C12H13NO4 (P-1) / HSE06 / computed least direct gap 3.47 eV / computed band gap with spin-orbit coupling 3.11 eV
GaNi2LaAs (P4/nmm, no. 129) / r2SCAN / reflectance (450 nm) 41 % / reflectance (550 nm) 44 % / reflectance (633 nm) 45 % / reflectance (650 nm) 47 %
Al7ZnSr2 (P-4m2, no. 115) / r2SCAN / mean Bader basin volume (Sr) 19.6 Å³ / mean Bader basin volume (Zn) 22.9 Å³ / mean Bader basin volume (Al) 22.3 Å³
GePSe (Pnna, no. 52) / r²SCAN+rVV10 / volume 24.4 Å³/atom
ZrMgY2O (P4/mmm, no. 123) / r2SCAN / wavelength (dip in reflectance) 610 nm / reflectance (dip in reflectance) 48 %
γ-WFe2O6 / r²SCAN+U / electron density of states mass 7.8 m_e / effective density of conduction states at 300 K 5.4e+20 per cm³ / distance to the next conduction band of its spin 0.00 eV / hole mass 3.1 m_e / hole density of states mass 4.5 m_e / effective density of valence states at 300 K 2.4e+20 per cm³
HfTiAs2 (P63mc) / r2SCAN / colour CIELAB (L*) 74 / colour CIELAB (a*) 0.00 / colour CIELAB (b*) 6 / colour CIELAB (C*) 6
Sc8Pd2Pt (C2/m) / r2SCAN / states at the Fermi level 0.70 per eV per atom
PaRu3Ga2 (P-3m1) / r2SCAN / nearest neighbours (Ru–Ga) 2.54 Å / nearest neighbours (Pa–Ru) 2.67 Å
FeHoC2 (Amm2, no. 38) / r2SCAN / elastic constant (C11) 201 GPa / elastic constant (C12) 66.1 GPa / elastic constant (C13) 101 GPa / elastic constant (C22) 405 GPa / elastic constant (C23) 138 GPa / elastic constant (C33) 319 GPa
AlGa2Sc6 (Immm, no. 71) / r2SCAN / bulk modulus 73 GPa
BiSnTi4N2 (P-6m2, no. 187) / r2SCAN / plasma frequency 4.85 eV / rms Fermi velocity 4.76 ×10⁵ m/s / resistivity times mean free path 10.9 ×10⁻¹⁶ Ω m² / lowest plasma frequency 2.99 eV / highest plasma frequency 5.55 eV / resistivity times mean free path along best axis 8.18 ×10⁻¹⁶ Ω m²
Bi4Pd3Zr3 (I-43d, no. 220) / HSE06 / computed least direct gap 1.01 eV / computed band gap with spin-orbit coupling 0.64 eV / computed least direct gap with spin-orbit coupling 0.86 eV
BaSbS2F (P-1, no. 2) / r²SCAN+rVV10 / bulk modulus 29 GPa
In4Pt2Pd (R-3m, no. 166) / r2SCAN / volume 21.1 Å³/atom
SnAlAu4Cu2 (R-3m, no. 166) / r2SCAN / electrons per atom (filled shells, Sn 5s) 1.7 / band centre from the Fermi level (filled shells, Sn 5s) -7.65 eV / electrons per atom (filled shells, Sn 5p) 3.1 / band centre from the Fermi level (filled shells, Sn 5p) -4.15 eV